Calculated properties

La3Ni2Rh2Ge4 (Immm)
functional: r2SCAN meta-GGA
electron occupation of the 4d subshell per rhodium atom: 8.4
occupied Rh 4d band center relative to the Fermi level: -2.35 eV
electron occupation of the 4s subshell per germanium atom: 1.4
occupied Ge 4s band center relative to the Fermi level: -8.92 eV
electron occupation of the 4p subshell per germanium atom: 2.9
occupied Ge 4p band center relative to the Fermi level: -2.97 eV

C2H10N2O6P2Zn2 (P21/c)
functional: r2SCAN+rVV10
electron occupation of the 2p subshell per nitrogen atom: 4.1
centre of gravity of the occupied N 2p states with respect to the top of the valence band: -4.61 eV
electron occupation of the 1s subshell per hydrogen atom: 0.7
centre of gravity of the occupied H 1s states with respect to the top of the valence band: -4.61 eV
electron occupation of the 3d subshell per zinc atom: 9.9
centre of gravity of the occupied Zn 3d states with respect to the top of the valence band: -3.95 eV